Simulation summary

Q: What does PBEsol ΔSCF on r2SCAN+rVV10 geometries give for an Al atom (in C2H6AlO; bonded to O and C, and to 2 O of the surface) of the adsorbed product of the step O-AlEt2* + H2O → O-AlEt(OH)* + C2H6 (earlier: AlEt3 monomer binds at O-H and loses Et as C2H6) on (0001)-oriented α-Al₂O₃ with its surface hydroxylated to 15.3 bridging OH per nm² (adsorbed at a surface density of 0.73 × 10¹⁴ per cm²) (remark: not checked against measurements; the product may have lower forms)?
A: The core-level Al 2p3/2 binding-energy shift (relative to Al bonded to 3 C in gaseous AlEt3) is -1.49 eV.

Task: estimate the PBEsol ΔSCF on r2SCAN+rVV10 geometries result for a surface Al atom (bonded to 6 Ni and 2 Al, and to F of the adsorbate; 0.1 Å above the adsorbate-free surface's top heavy atom) beside reacted hexafluorobutadiene (split into 2 × F (on Al) and C4F4 (on Al and Ni)) on clean NiAl(110) surface (adsorbed at a surface density of 1.08 × 10¹⁴ per cm²) (remark: its lab check passed, but had no case like this; other products may be lower).
Answer: core-level Al 2p3/2 binding-energy shift (relative to the substrate's own line) 0.41 eV

Q: What does PBEsol ΔSCF on r2SCAN+rVV10 geometries give for a surface Al atom (bonded to 6 Ru and 4 Al, and to F of the adsorbate; level with the adsorbate-free surface's top heavy atom) beside intact adsorbed BF3 on clean RuAl(110) surface (adsorbed at a surface density of 1.00 × 10¹⁴ per cm²) (remark: its lab check passed, but had no case like this)?
A: The core-level Al 2p3/2 binding-energy shift (relative to the substrate's own line) is 0.67 eV.

Q: What does PBEsol ΔSCF on r2SCAN+rVV10 geometries give for a surface Al atom (bonded to 3 N, and to N of the adsorbate; level with the adsorbate-free surface's top heavy atom; one of 2 alike) beside intact adsorbed SiH(NMe2)3 on bare AlN(10-10) (coverage 1.08 per nm²) (remark: its lab check passed, but had no case like this; at best metastable, as a reacted form is lower)?
A: The core-level Al 2p3/2 binding-energy shift (relative to the substrate's own line) is 0.38 eV.